DFT results

With DFT-r2SCAN, we obtain for the (101) surface of CaPtAs (I41md) (ending in Ca over Pt, As, Ca and Pt) a vacuum work function of 4.10 eV. Calculations on the (110) surface of orthorhombic Al<sub>10</sub>Fe<sub>2</sub>Th (Cmcm) (terminated by 2 Al over Al) with DFT-r2SCAN yield a vacuum work function of 4.34 eV. With DFT-r2SCAN, we obtain for the (10-10) surface of K2Hg7 (P-3m1) (ending in Hg over K) a vacuum work function of 2.84 eV. With DFT-r2SCAN, we obtain for the (111) surface of cubic GaCuIrNi (F-43m) (terminated by Ga over Ir) a vacuum work function of 4.78 eV. Calculations on the (0001) surface of rhombohedral Hf<sub>5</sub>Ga<sub>2</sub>N<sub>3</sub> (R-3m) (terminated by Hf over N) with DFT-r2SCAN yield a vacuum work function of 4.53 eV. With DFT-r2SCAN, we obtain for the (011) surface of orthorhombic Ga<sub>9</sub>Pd<sub>2</sub>Yb<sub>3</sub> (Immm) (terminated by a half-occupied layer of Ga over Ga and Pd) a vacuum work function of 4.17 eV. Calculations on the (111) surface of cubic CuGd (Pm-3m) (terminated by Cu over Gd) with DFT-r2SCAN yield a vacuum work function of 3.26 eV. With DFT-r2SCAN, we obtain for the (010) surface of monoclinic SnInPt<sub>2</sub>Ba (P2<sub>1</sub>/m) (terminated by SnInPt2Ba over SnInPt2Ba) a vacuum work function of 3.56 eV.